polar o-phase (Pca21) Hf$_{0.5}$Zr$_{0.5}$O$_{2}$ (010) film with 6 layers of metal ions and vacuum on both sides, polar axis c, Hf and Zr in alternate planes, with 3 H2O taken up on each face per 27 Å² cell by r²SCAN+rVV10 (remark: not checked against measurements) -> ΔE vs. bulk m-phase (P21/c) and free H$_{2}$O at 0 K -112.5 meV per cation
zinc-blende BP (F-43m), H on P's site, charge -1, 1 unpaired electron, H relaxed off the site, no free-carrier scattering by r²SCAN + T-matrix and Boltzmann transport (remark: this method missed its lab check on dopants that give free carriers; leaves out scattering by the defect's spin or reorientation) -> critical defect concentration for a 10% drop in κ$_{L}$ at 300 K 3e+18 cm^-3, critical defect concentration for a 50% drop in κ$_{L}$ at 300 K 4e+19 cm^-3
hexagonal gallium(III) nitride, vacancy–iron defect pair (V$_{N}$–Fe$_{Ga}$), net spin 5 μB at charge +3 and 4 μB at charge +2, in a metastable form at charge +3 by r²SCAN (remark: one charge would lose its carrier to a band; such values missed their lab check) -> ħω_eff, charge state q = +3, along the +3/+2 configuration coordinate 20 meV, E$_{rel}$ (q = +2, from the q = +3 geometry) 0.42 eV, Huang-Rhys parameter for charge state +2, from the relaxed geometry of charge state +3 15, ħω_eff, charge state q = +2, along the +3/+2 configuration coordinate 20 meV
Ge(100)-(2×1), with one H on each dimer atom, reacted O2 (inserted into a surface Ge-Ge bond), coverage 0.78 per nm² by r²SCAN on r²SCAN+rVV10 geometries (remark: other products may be lower) -> ΔVL on adsorption with respect to the adsorbate-free substrate 0.25 eV
gaseous PdMe, name: methylpalladium by binary-encounter-Bethe (BEB) theory on G0W0 levels//ωB97X-D3(BJ) (remark: not checked against measurements) -> electron-impact TICS at 50 eV 10.7 Å², electron-impact TICS at 70 eV 11.1 Å², electron-impact TICS at 100 eV 10.8 Å², electron-impact TICS at 200 eV 8.76 Å², electron-impact TICS at 500 eV 5.26 Å², electron-impact TICS at 1000 eV 3.22 Å²
Ni$_{2}$Al$_{3}$ (#164), vacancy-assisted tin migration, starting from Sn on Ni's site and a vacancy of Ni, whose lowest pair has Sn moved to Al's site by r²SCAN (remark: not checked against measurements; an upper bound; activation energies built on it missed their lab check) -> E$_{m}$ in the (001) plane 2.73 eV, upper bound on the 3D migration barrier 3.08 eV, E$_{saddle}$,max (solute hops) − E$_{min}$ (solute–vacancy pair) 2.04 eV
cobalt monosilicide (#198), B20 structure, in tension along [100], other stresses relaxed by r²SCAN -> strain energy at 1% tensile strain 0.9 meV atom⁻¹, strain energy at 2.5% tensile strain 6.0 meV atom⁻¹, strain energy at 5% tensile strain 22.4 meV atom⁻¹, strain energy at 7.5% tensile strain 46.2 meV atom⁻¹, strain energy at 10% tensile strain 75.1 meV atom⁻¹, strain energy at 12.5% tensile strain 107.1 meV atom⁻¹
Hf$_{0.5}$Zr$_{0.5}$O$_{2}$:Mg (Pca2₁, 6.25% cation-site substitution, 3.12% of O sites vacant for charge balance), (111) film at 0% biaxial strain, one quasi-random Hf15Zr15Mg2O62 cell, uniform polarization reversal with oxygen crossing the cation planes, through Pbcm by HSE06 on r²SCAN+rVV10 geometries (remark: not checked against measurements) -> energy barrier to polarisation reversal, ΔE$_{b}$ 183.2 meV per formula unit
amorphous multicomponent oxide with In, Ga and Zn cations in a mole ratio of 4:1:1, In atom (bonded to 5 O; 3.71 Å from the defect) at interstitial H (charge -1; as H on metal; nearest metals Zn at 1.7 Å, In at 1.9 Å, In at 3.1 Å, Zn at 3.2 Å and In at 3.2 Å) by LAK on r²SCAN geometries (remark: such values missed their lab check, which had only other elements; a learned potential made the glass; usually not the lowest form at this charge) -> ¹¹⁵In quadrupolar coupling constant C_Q -229 MHz
diffusion of the interstitial B along the coincidence interface of RuAl(110) with Ti-terminated TiN(111), matched at 13:21 surface cells, rotated by 11.3°, TiN strained by 1.7% and -1.2% by RPBE (remark: the same calculation in r2SCAN missed its lab check; an idealized interface) -> defect segregation energy with respect to bulk RuAl (negative = bound) -0.99 eV
SiClF$_{2}$* dissociation to SiClF* + F* on the Ti$_{5}$Si$_{3}$(0001) surface exposing both Si and Ti by RPBE//rev-vdW-DF2 (remark: not checked against measurements; the program warned about an electronic state) -> ΔE of reaction with adsorbates at infinite separation -0.73 eV
amorphous In-Ga oxide (In:Ga = 1:1), O atom (bonded to 2 In and 1 Ga; 3.74 Å from the defect) at an O vacancy holding one H (charge -1; as H on metal; the missing O was bonded to 2 In and 1 Ga; nearest metals Ga at 1.5 Å, In at 1.8 Å, In at 2.3 Å, Ga at 3.0 Å and Ga at 3.3 Å) by r²SCAN (remark: such values missed their lab check; a learned potential made the glass; it may ionize in a larger cell; metals trap two of the electrons, and in HSE06 such forms are almost never as stable as charge +1) -> C_Q(¹⁷O) 5.87 MHz, quadrupole asymmetry parameter η 0.41